DFT results

We ran DFT-PBEsol on polar orthorhombic (Pca21) Hf0.5Zr0.5O2 with La on 6.25% of the cation sites and Ta on 6.25% of the cation sites (film orientation (001), biaxial strain +2%, alloy model: one Hf14Zr14La2Ta2O64 SQS, domain state: single, tensor axes: 1 = long axis, 3 = P direction from the fluorite reference) (remark: not checked against measurements) and found that its piezoelectric constant e33 is -2.34 C/m², its piezoelectric constant e31 is -3.61 C/m², its piezoelectric constant e32 is -2.17 C/m², its piezoelectric constant e15 is -0.65 C/m² and its piezoelectric constant e24 is 0.43 C/m².
When wz-AlN with a cation-site Fe concentration of 8.33% (cell and ions relaxed to zero stress, one Al44Fe4N48 SQS cell, single ferroelectric domain) is calculated with hybrid DFT (HSE06) (remark: not checked against measurements), the piezoelectric constant e33 is 1.47 C/m², the piezoelectric constant e31 is -0.58 C/m², the piezoelectric constant e15 is -0.29 C/m² and the piezoelectric constant e31,f of a clamped film is -1.03 C/m².
When polar orthorhombic (Pca21) ZrO2 with Mg on 6.25% of the cation sites and Nb on 12.5% of the cation sites (at zero stress, single quasirandom Zr26Nb4Mg2O64 supercell without domain walls, tensor axes: 1 long axis, 3 along P (P = 0 in fluorite)) is calculated with r2SCAN+rVV10 (remark: not checked against measurements), the piezoelectric constant e33 is -1.78 C/m², the piezoelectric constant e31 is -2.40 C/m², the piezoelectric constant e32 is -2.14 C/m², the piezoelectric constant e15 is -0.31 C/m² and the piezoelectric constant e24 is 0.79 C/m².
When wz-ZnO with a cation-site Cd concentration of 8.33% ((0001) film, biaxial strain ε = -3%, one Zn44Cd4O48 quasirandom cell, no domain walls) is calculated with DFT-PBEsol (remark: not checked against measurements; the gap is narrow, which makes responses unsure), the piezoelectric constant e33 is 0.96 C/m², the piezoelectric constant e31 is -0.87 C/m², the piezoelectric constant e15 is -0.63 C/m² and the piezoelectric constant e31,f of a clamped film is -1.32 C/m².